Q: What does hybrid DFT (HSE06) give for the silicon-vacancy pair (SiB–VN) in BN (space group F4̄3m) (charge -1, spin 1/2, about C1 symmetry, nucleus: B with 4 N at 1.54 to 1.57 Å, 2.48 Å from the atom with the most spin) (remark: in a test radical the isotropic part was over 25% off the all-electron value)?
A: The ¹¹B Fermi contact term A_iso is 12.3 MHz and the axial part b of the boron-11 hyperfine tensor (where A∥ = a + 2b) is 1.79 MHz.

Q: What does RPBE//rev-vdW-DF2 give for SiH₂Cl₂ adsorbed on an IrSi(011) slab (axes b < a < c), Si-terminated and precovered with 10.2 F per nm² (1.57 nm² surface supercell) (remark: the same calculation in rev-vdW-DF2 missed its lab check on clean surfaces; the surface itself rearranges; the layer rearranges into a lower form than its reference; an adsorbed state may be short-lived; it may split as it lands; the layer has a lower arrangement that the search missed; the search may have missed a lower arrangement of the layer; may include a further rebuilding of the surface; it binds differently on the clean surface)?
A: The change in adsorption energy relative to the clean surface (positive = weaker binding) is 0.69 eV.

Q: What does PBEsol ΔSCF on r2SCAN+rVV10 geometries give for a Sn atom (in C6H18N3Sn; bonded to 3 N, and to O of the surface) of the adsorbed product of the step O-H* + Sn(NMe2)4 → O-Sn(NMe2)3* + HNMe2 on hydroxylated (111) surface of bixbyite-type In₂O₃ with a bridging OH coverage of 3.4 nm⁻² (coverage = 0.56/nm2) (remark: its lab check passed, but had no case like this; its calibration, in a metal, may not carry over; the product may have lower forms)?
A: The Sn 3d5/2 binding energy (referenced to the vacuum level of the adsorbate-free surface, calibrated to one measured line) is 490.86 eV.

Task: estimate the PBEsol on r2SCAN geometries result for dissolved Sc in W2C (space group P-31m) (rich limits set by the pure elements or spontaneous vacancies, ignoring other compounds) (remark: the same calculation in r2SCAN missed its lab check).
Answer: equilibrium Ea for W-vacancy-assisted diffusion from the ground-state site, W-rich 5.08 eV and equilibrium activation energy for diffusion by the W vacancy mechanism, relative to its most stable site (C-rich limit) 4.97 eV

Task: estimate the binary-encounter-Bethe (BEB) theory on G0W0 levels//ωB97X-D3(BJ) result for gaseous SbMe2(NEt2) (name: (diethylamido)dimethylantimony) (remark: not checked against measurements).
Answer: total electron-impact ionization cross section Q_ion(50 eV) 25.3 Å², total electron-impact ionization cross section Q_ion(70 eV) 26.2 Å², total electron-impact ionization cross section Q_ion(100 eV) 25.0 Å², total electron-impact ionization cross section Q_ion(200 eV) 19.3 Å², total electron-impact ionization cross section Q_ion(500 eV) 11.1 Å² and total electron-impact ionization cross section Q_ion(1000 eV) 6.67 Å²

Task: estimate the r2SCAN+rVV10 result for the reaction O-H* + O-AlMe(OiPr)* → (O)2Al(OiPr)* + CH4 (later ligand exchange; following O-H* + AlMe2(OiPr) → O-AlMe(OiPr)* + CH4; the grafted Al is bonded to one O and one OH of the surface) on hydroxyl-terminated hexagonal La₂O₃(0001) with a surface OH density of 10.0 nm⁻² (surface cell area 1.20 nm²) (remark: may be largely strain).
Answer: Al-O bond length of the newly formed bond in the product 1.75 Å

Q: What does ωB97M-V//ωB97X-D3(BJ) give for the gas-phase ion-pair dissociation e⁻ + LaCl₂(NiPr₂) → LaCl(NiPr₂)⁺ + Cl⁻ + e⁻ (remark: not checked against measurements)?
A: The 0 K thermochemical threshold energy is 6.68 eV.

Q: What does HSE06 on r2SCAN geometries give for an In atom (with a share of the trapped electrons; neighbours O at 2.12, 2.14 and 2.16 Å; nearest metal Zn at 2.54 Å; 2.86 Å from the defect) at interstitial H (charge -1; as a hydroxyl; nearest metals Zn at 2.3 Å, In at 2.6 Å, Ga at 2.8 Å, In at 2.9 Å and Zn at 3.0 Å) in amorphous In-Ga-Zn oxide (In:Ga:Zn = 5:1:3) (remark: such values missed their lab check, which had only other elements; a learned potential made the glass; it may ionize in a larger cell; metals trap two of the electrons, and in HSE06 such forms are almost never as stable as charge +1)?
A: The ¹¹⁵In nuclear quadrupole coupling constant (C_Q) is 332 MHz and the η (EFG) is 0.73.

Q: What does r2SCAN on HSE06 geometries give for the aluminum-lanthanum pair (AlZr–LaZr) in monoclinic ZrO₂ (charge -1, spin 1/2, about C1 symmetry, nucleus: La with 7 O at 2.24 to 2.52 Å, part of the defect, 2.5 Å from the atom with the most spin) (remark: this charge is never the stable one; the isotropic part lacks core polarization)?
A: The ¹³⁹La isotropic hyperfine coupling constant is 90.5 MHz and the anisotropic HF constant b of ¹³⁹La (defined by A∥ = a + 2b) is 20.7 MHz.

Q: What does rev-vdW-DF2 give for the reaction Ir(acac)(CO)2* + O* → Ir(CO)2* + CH3C(O)2CHC(CH3)O* on Ir(111) precovered with 5.0 O per nm² (1.61 nm² cell, acac: acetylacetonate) (remark: this method missed its lab check on clean surfaces' barriers; the barrier may be too high, as the path starts above the reactants' lowest state; only an estimate, as no saddle converged)?
A: The Ea relative to separately adsorbed reactants is 1.91 eV.

Q: What does ωB97M-V//ωB97X-D3(BJ) give for gaseous Y(OH)(OEt)2 (name: diethoxo(hydroxo)yttrium) (remark: not checked against measurements)?
A: The VIE is 9.39 eV, the adiabatic ionization energy is 8.59 eV, the vertical electron affinity EA_v is 0.07 eV, the adiabatic electron affinity (AEA) is 0.31 eV and the vertical detachment energy of the anion is 0.51 eV.

Q: What does r2SCAN+rVV10 on rev-vdW-DF2 geometries give for an ordered monolayer of the carboxylic acid C5H10O2 (R-COOH → RCOO* + H*, R = butyl, H* on a surface anion) on clean RuO₂(110) (3.4 × 10¹⁴ molecules/cm², 2 per cell) (remark: not checked against measurements; r2SCAN+rVV10's magnetism here may be an artefact)?
A: The Φ_bare is 5.62 eV.